{"formula": "CsTlIn₂Cl₄", "sg": "P2/m", "xc": "DFT-PBEsol", "remark": "doubtful", "conduction-band effective mass [m_0]": 0.42}
{"formula": "SbB3O6", "sg": "C2", "xc": "DFT-PBEsol", "conduction-band effective mass [m_0]": 0.87}
{"formula": "RbY2TlTe4", "sg": "P-6m2", "xc": "DFT-PBEsol", "conduction-band effective mass [m_0]": 0.50}
{"formula": "ordered Cd₀.₈Zn₀.₂Te", "sg": "I4̄m2", "xc": "DFT-PBEsol", "conduction-band effective mass [m_0]": 0.06}
{"formula": "Cd₃SnTe₄", "sg": "I4̄2m", "xc": "DFT-r2SCAN", "remark": "doubtful", "conduction-band effective mass [m_0]": 0.27}
{"formula": "ordered Ga₀.₂Al₀.₈Sb", "sg": "I4̄m2", "xc": "TPSS", "conduction-band effective mass [m_0]": 0.15}
{"formula": "ZnIn₄P₄S", "sg": "R3m", "xc": "rev-vdW-DF2", "remark": "doubtful: the gap is so narrow that the bands may be inverted", "conduction-band effective mass [m_0]": 0.04}
{"formula": "Rb₄TlF₅", "sg": "I4", "xc": "LMBJ", "remark": "doubtful", "conduction-band effective mass [m_0]": 1.44}
{"formula": "TiSiC₂", "sg": "P4̄m2", "xc": "mBJ", "conduction-band effective mass [m_0]": 0.56}
{"formula": "BaVF6", "sg": "R-3m", "xc": "DFT-r2SCAN", "remark": "doubtful", "conduction-band effective mass [m_0]": 7.85}
{"formula": "Sr₂SiF₈", "sg": "C2/m", "xc": "DFT (LDA)", "conduction-band effective mass [m_0]": 0.54}
{"formula": "CsCdP", "sg": "P6₃/mmc", "xc": "DFT-r2SCAN", "conduction-band effective mass [m_0]": 0.08}
{"formula": "Ba₂ZnSeO₆", "sg": "Fm3̄m", "xc": "DFT-HSE06", "conduction-band effective mass [m_0]": 0.22}
{"formula": "Na₂CdPbS₂Se₂", "sg": "Fmm2", "xc": "DFT-r2SCAN", "conduction-band effective mass [m_0]": 0.23}
{"formula": "Ca₂Hf₃O₈", "sg": "C2/m", "xc": "DFT-r2SCAN", "conduction-band effective mass [m_0]": 0.97}
{"formula": "ordered Zn₁.₅Cd₀.₅InPN₄", "sg": "P1", "xc": "DFT-r2SCAN", "conduction-band effective mass [m_0]": 0.24}
{"formula": "K4Pd2S3O3", "sg": "Cm", "xc": "DFT-r2SCAN", "remark": "doubtful", "conduction-band effective mass [m_0]": 3.32}
{"formula": "BaSrTaNbO₇", "sg": "P1", "xc": "SG4", "conduction-band effective mass [m_0]": 1.98}
{"formula": "CaPbCdO2Br2", "sg": "Cm", "xc": "mTASK", "remark": "doubtful", "conduction-band effective mass [m_0]": 0.82}
{"formula": "potassium indium tungstate", "sg": "P3̄m1", "xc": "HLE17", "remark": "doubtful", "conduction-band effective mass [m_0]": 3.29}
{"formula": "NaLi₂Ag₃C₆", "sg": "R32", "xc": "DFT-r2SCAN", "conduction-band effective mass [m_0]": 0.38}
{"formula": "Na₂CdSiSe₂Te₂", "sg": "C2", "xc": "SCAN+rVV10", "conduction-band effective mass [m_0]": 0.18}
{"formula": "InAt₃", "sg": "C2/m", "xc": "HSE06+D3(BJ)", "conduction-band effective mass [m_0]": 0.51}
{"formula": "CdMnS₂", "sg": "Pmm2", "xc": "DFT-r2SCAN", "remark": "not the ground state", "conduction-band effective mass [m_0]": 0.15}
{"formula": "ordered ZnSe₀.₇₅Te₀.₂₅", "sg": "R3m", "xc": "mBJ", "conduction-band effective mass [m_0]": 0.19}
{"formula": "SbGaSO6", "sg": "P312", "xc": "DFT-r2SCAN", "conduction-band effective mass [m_0]": 0.63}
{"formula": "Cs₂Rb₂OBr₂", "sg": "I4/mmm", "xc": "r²SCAN+D3(BJ)-ATM", "conduction-band effective mass [m_0]": 0.40}
{"formula": "BaPbCdO₂Cl₂", "sg": "Cm", "xc": "mBJ", "conduction-band effective mass [m_0]": 0.95}
{"formula": "Zn₃TeO₂", "sg": "Cmc2₁", "xc": "DFT-PBEsol", "conduction-band effective mass [m_0]": 0.11}
{"formula": "AgAlCl₃Br", "sg": "P1", "xc": "DFT (LDA)", "conduction-band effective mass [m_0]": 0.36}
{"formula": "Ra₂ZrSnO₆", "sg": "Fm3̄m", "xc": "r²SCAN+D3(BJ)", "conduction-band effective mass [m_0]": 0.45}
{"formula": "ordered AlP₀.₁₂₅As₀.₆₂₅Sb₀.₂₅", "sg": "R3m", "xc": "DFT-HSE06", "conduction-band effective mass [m_0]": 0.33}